First-principles data

Cu₂GaAlSe₄ (Aem2, No. 39), +3.6% (001) biaxial strain
functional: r²SCAN
elastic strain energy: 13.06 meV atom⁻¹
average of the two in-plane principal stresses (tension taken as positive): 2.572 GPa

Co₃BSn (Pm3̄m, No. 221), strained +0.75% in shear between [001] and [110]
functional: MACE-MPA-0 (machine-learned potential)
elastic strain energy: 0.124 meV atom⁻¹
shear component of the stress tensor: 0.454 GPa

WNi5Al4 (P4/mmm), -1.5% biaxial strain in the (001) plane
functional: PET-MAD-S 1.6 (machine-learned potential)
elastic strain energy: 2.731 meV atom⁻¹
average of the two in-plane principal stresses (tension taken as positive): -2.408 GPa

In2BiS4 (Imma), +1.5% uniaxial strain along [010]
functional: PBEsol
elastic strain energy: 0.641 meV atom⁻¹
axial stress under uniaxial loading (tensile positive): 0.430 GPa

FeCoPtNi (P2/m, No. 10), +1% (100) biaxial strain
functional: PET-OMat-S (machine-learned potential)
elastic strain energy: 2.836 meV atom⁻¹
average of the two in-plane principal stresses (tension taken as positive): 3.589 GPa

Ba₂Ag₄CuGe₃ (P4̄m2, No. 115), +1% (001) biaxial strain
functional: PET-OMAD-S (machine-learned potential)
elastic strain energy: 0.718 meV atom⁻¹
average of the two in-plane principal stresses (tension taken as positive): 0.521 GPa

Sr4Ag3Sn (Pmm2), +3% biaxial strain in the (001) plane, other dimensions held
functional: CHGNet 0.3.0 (machine-learned potential)
elastic strain energy: 9.727 meV atom⁻¹
average of the two in-plane principal stresses (tension taken as positive): 1.515 GPa

CoRh₃Bi₄P₄ (P1, No. 1), -1% (100) biaxial strain
functional: r²SCAN
elastic strain energy: 3.271 meV atom⁻¹
average of the two in-plane principal stresses (tension taken as positive): -2.653 GPa